First-principles data

Calculations on a surface W atom (bonded to H and 10 W, and to C of the adsorbate; level with the adsorbate-free surface's top heavy atom; one of 2 alike) beside intact adsorbed (2,4-dimethylpentadienyl)(ethylcyclopentadienyl)ruthenium on adsorbate-free W(110) (adsorbate coverage of 0.88 per nm²) with r2SCAN on r2SCAN+rVV10 geometries (remark: partly dissociated, with a bond stretched by over 18%) yield a Bader effective charge of tungsten in the ground state of 0.11 e, a Bader charge of W with the core hole (hole charge included) of -0.47 e and a spread of the W 4f7/2 initial-state shifts across like atoms (highest minus lowest) of 0.10 eV.